Formula	Symmetry	Case	Functional	Remark	Result
Mn₂Au₄Pd₃	#12	-	DFT-PBEsol	not the ground state	electronic density of states near the Fermi level (within about 0.2 eV) 0.439 states/eV per atom; spin polarization near EF -35.18 %; maximum local spin moment 3.985 μB
Ni2Ge	P63/mmc	-	rSCAN	-	electronic density of states near the Fermi level (within about 0.2 eV) 0.580 states/eV per atom
Hf₄MnRh₃	#123	+2.4% strain along the [110] axis, no transverse cell relaxation	DFT-PBEsol	-	electronic density of states near the Fermi level (within about 0.2 eV) 0.724 states/eV per atom; uniaxial stress σ (positive in tension) 5.756 GPa
MnCoB₂	#26	at 6 GPa	DFT-PBEsol	-	electronic density of states near the Fermi level (within about 0.2 eV) 0.661 states/eV per atom; spin polarization near EF -33.49 %; maximum local spin moment 1.568 μB; magnetocrystalline anisotropy energy (MAE, easy axis positive) 0.001 meV/atom; magnetocrystalline anisotropy energy density (positive for an easy axis) 0.017 MJ/m³; orbital moment m_orb of the most strongly magnetic element 0.009 μB
tetragonal SrCuO₂	-	at 4 GPa	DFT-PBEsol	-	electronic density of states near the Fermi level (within about 0.2 eV) 0.174 states/eV per atom; average band velocity magnitude at EF 6.826 10⁵ m/s
PtAl₄Sn	#123	-	hybrid DFT (HSE06)	-	electronic density of states near the Fermi level (within about 0.2 eV) 0.206 states/eV per atom
Pt₂Ni₃Pb₄	#156	(0001) biaxial strain, ε∥ = -2.25%, ε⊥ = 0	r2SCAN+SOC	-	electronic density of states near the Fermi level (within about 0.2 eV) 0.480 states/eV per atom; E_strain 16.73 meV/atom; avg. in-plane stress (+ = tension) -6.718 GPa
MgScIr4	F-43m	on the lattice of MgYIr4	DFT (r2SCAN)	-	electronic density of states near the Fermi level (within about 0.2 eV) 0.887 states/eV per atom; Voigt–Reuss–Hill shear modulus 48.83 GPa; VRH Young's modulus 134.7 GPa; C11 209.5 GPa; C12 175.2 GPa; C44 95.05 GPa
Co2Ga3	P-3m1	+1% uniaxial strain along [0001]	MS0	-	electronic density of states near the Fermi level (within about 0.2 eV) 0.823 states/eV per atom
ZnCu₇	#225	-	BEEF-vdW	-	electronic density of states near the Fermi level (within about 0.2 eV) 0.317 states/eV per atom
Y₂RePt₃Si₄	#115	-	DFT (LDA)	-	electronic density of states near the Fermi level (within about 0.2 eV) 0.368 states/eV per atom
PdIn₅	#123	-	DFT (r2SCAN)	-	electronic density of states near the Fermi level (within about 0.2 eV) 0.363 states/eV per atom